Simulation summary

amorphous InGaZnO_x (In/Ga/Zn molar ratio 1/1/4), O atom (bonded to 1 Ga and 3 Zn; 3.11 Å from the defect) at an O vacancy holding one H (charge +1; as H on metal; the missing O was bonded to 1 In, 1 Ga and 1 Zn; nearest metals In at 1.8 Å, Zn at 2.5 Å, Ga at 2.6 Å, In at 3.2 Å and Zn at 3.4 Å); LAK on r²SCAN geometries (remark: such values missed their lab check; a learned potential made the glass); ¹⁷O quadrupole coupling constant (C_Q): -2.22 MHz
amorphous InGaZnO_x (In/Ga/Zn molar ratio 2/1/1), O atom (bonded to 2 In and 1 Zn; 2.59 Å from the defect) at an O vacancy holding one H (charge +1; as H on metal; the missing O was bonded to 3 In and 1 Zn; nearest metals Zn at 1.9 Å, In at 2.2 Å, In at 2.4 Å, In at 2.6 Å and In at 3.5 Å); LAK on r²SCAN geometries (remark: such values missed their lab check; a learned potential made the glass); ¹⁷O quadrupole coupling constant (C_Q): 4.46 MHz
amorphous InGaZnO4, O atom (bonded to 1 In, 1 Ga and 2 Zn; 3.02 Å from the defect) at an O vacancy (charge 0; the missing O was bonded to 1 Ga and 3 Zn; nearest metals Ga at 1.5 Å, Zn at 1.5 Å, Zn at 2.6 Å, Zn at 2.7 Å and Ga at 3.6 Å); r2SCAN (remark: such values missed their lab check; a learned potential made the glass); ¹⁷O quadrupole coupling constant (C_Q): 3.25 MHz; asymmetry parameter η of the electric field gradient tensor: 0.78
amorphous InGaZnO_x (In/Ga/Zn molar ratio 3/2/1), O atom (bonded to 3 Ga; to 1 In and 2 Ga without the defect; 3.52 Å from the defect) at interstitial H (charge -1; as a hydroxyl; nearest metals In at 2.6 Å, In at 2.7 Å, In at 2.9 Å, In at 2.9 Å and Ga at 3.2 Å); LAK on r²SCAN geometries (remark: such values missed their lab check; a learned potential made the glass; it may ionize in a larger cell; metals trap two of the electrons, and in HSE06 such forms are almost never as stable as charge +1; the sign means little, as η is near 1); ¹⁷O quadrupole coupling constant (C_Q): -2.27 MHz
amorphous InGaZnO_x (In/Ga/Zn molar ratio 2/1/2), O atom (bonded to 2 Ga and 1 Zn; 2.85 Å from the defect) at an O vacancy holding one H (charge +1; as H on metal; the missing O was bonded to 2 Ga and 1 Zn; nearest metals Ga at 1.8 Å, Zn at 2.1 Å, Ga at 2.3 Å, Zn at 2.9 Å and In at 3.2 Å); LAK on r²SCAN geometries (remark: such values missed their lab check; a learned potential made the glass); ¹⁷O quadrupole coupling constant (C_Q): 5.26 MHz
amorphous In-Ga-Zn oxide (In:Ga:Zn = 4:1:1), O atom (bonded to 4 In; 3.11 Å from the defect) at interstitial H (charge +1; as a hydroxyl; nearest metals In at 2.4 Å, In at 2.6 Å, In at 2.7 Å, Zn at 2.7 Å and In at 3.1 Å); LAK on r²SCAN geometries (remark: such values missed their lab check; a learned potential made the glass; the sign means little, as η is near 1); ¹⁷O quadrupole coupling constant (C_Q): -2.49 MHz
amorphous gallium-zinc oxide (5:1 Ga:Zn), O atom (bonded to 3 Ga; 3.00 Å from the defect) at an O vacancy holding one H (charge +1; as H on metal; the missing O was bonded to 3 Ga; nearest metals Ga at 2.0 Å, Ga at 2.4 Å, Ga at 2.5 Å, Ga at 3.1 Å and Zn at 3.5 Å); LAK on r²SCAN geometries (remark: such values missed their lab check; a learned potential made the glass); ¹⁷O quadrupole coupling constant (C_Q): 5.40 MHz
amorphous indium-gallium oxide (3:1 In:Ga), O atom (bonded to 4 In at 2.10 to 2.26 Å), defect-free quenched configuration #3; r²SCAN with semicore states (remark: such values missed their lab check; a learned potential made the glass); ¹⁷O quadrupole coupling constant (C_Q): -1.57 MHz
amorphous InGaZnO_x (In/Ga/Zn molar ratio 4/2/3), O atom (bonded to 2 In and 2 Zn at 1.98 to 2.40 Å), defect-free quenched configuration #4; r2SCAN (remark: such values missed their lab check; a learned potential made the glass); ¹⁷O quadrupole coupling constant (C_Q): -2.17 MHz; asymmetry parameter η of the electric field gradient tensor: 0.24
amorphous In-Zn oxide (In:Zn = 1:3), O atom (bonded to 1 In and 4 Zn at 1.96 to 2.44 Å), defect-free, quenched sample 2; r²SCAN with semicore states (remark: such values missed their lab check; a learned potential made the glass); ¹⁷O quadrupole coupling constant (C_Q): -1.90 MHz
amorphous Ga2O3, O atom (bonded to 3 Ga; 2.98 Å from the defect) at an O vacancy (charge 0; the missing O was bonded to 3 Ga; nearest metals Ga at 1.6 Å, Ga at 1.6 Å, Ga at 3.0 Å, Ga at 3.1 Å and Ga at 3.8 Å); HSE06 on r²SCAN geometries (remark: such values missed their lab check; a learned potential made the glass); ¹⁷O quadrupole coupling constant (C_Q): 6.61 MHz
amorphous indium-gallium oxide (1:1 In:Ga), O atom (bonded to 2 In and 1 Ga at 1.85 to 2.25 Å), defect-free quenched configuration #1; r2SCAN (remark: such values missed their lab check; a learned potential made the glass); ¹⁷O quadrupole coupling constant (C_Q): -5.15 MHz; asymmetry parameter η of the electric field gradient tensor: 0.77
amorphous InGaZnO_x (In/Ga/Zn molar ratio 1/1/2), O atom (bonded to 2 In and 2 Zn; 2.62 Å from the defect) at an O vacancy holding one H (charge -1; as H on metal; the missing O was bonded to 2 Ga and 1 Zn; nearest metals Ga at 1.6 Å, Zn at 2.0 Å, In at 3.0 Å, Zn at 3.2 Å and Zn at 3.4 Å); HSE06 on r²SCAN geometries (remark: such values missed their lab check; a learned potential made the glass; it may ionize in a larger cell; metals trap two of the electrons, and in HSE06 such forms are almost never as stable as charge +1; includes a lasting rearrangement of the glass); ¹⁷O quadrupole coupling constant (C_Q): -2.65 MHz
amorphous InGaZnO_x (In/Ga/Zn molar ratio 1/3/2), O atom (bonded to 1 In, 1 Ga and 1 Zn; 2.50 Å from the defect) at an O vacancy holding one H (charge -1; as H on metal; the missing O was bonded to 1 In, 1 Ga and 2 Zn; nearest metals Ga at 1.5 Å, Zn at 1.9 Å, Zn at 2.6 Å, In at 2.7 Å and Ga at 3.6 Å); r2SCAN (remark: such values missed their lab check; a learned potential made the glass; it may ionize in a larger cell; metals trap two of the electrons, and in HSE06 such forms are almost never as stable as charge +1); ¹⁷O quadrupole coupling constant (C_Q): 4.49 MHz; asymmetry parameter η of the electric field gradient tensor: 0.07
amorphous indium-gallium oxide (2:1 In:Ga), O atom (bonded to 3 In and 1 Ga; 3.04 Å from the defect) at interstitial H (charge -1; as H on metal; nearest metals In at 1.8 Å, In at 2.2 Å, In at 2.5 Å, In at 3.0 Å and In at 3.2 Å); r2SCAN (remark: such values missed their lab check; a learned potential made the glass; usually not the lowest form at this charge; includes a lasting rearrangement of the glass); ¹⁷O quadrupole coupling constant (C_Q): 3.02 MHz; asymmetry parameter η of the electric field gradient tensor: 0.33
amorphous InGaZnO_x (In/Ga/Zn molar ratio 3/1/2), O atom (bonded to 1 In and 3 Zn; 3.16 Å from the defect) at interstitial H (charge -1; as a hydroxyl; nearest metals Zn at 2.5 Å, Ga at 2.6 Å, Zn at 2.6 Å, Zn at 2.6 Å and In at 2.7 Å); r2SCAN (remark: such values missed their lab check; a learned potential made the glass; it may ionize in a larger cell; metals trap two of the electrons, and in HSE06 such forms are almost never as stable as charge +1; includes a lasting rearrangement of the glass); ¹⁷O quadrupole coupling constant (C_Q): -1.55 MHz; asymmetry parameter η of the electric field gradient tensor: 0.55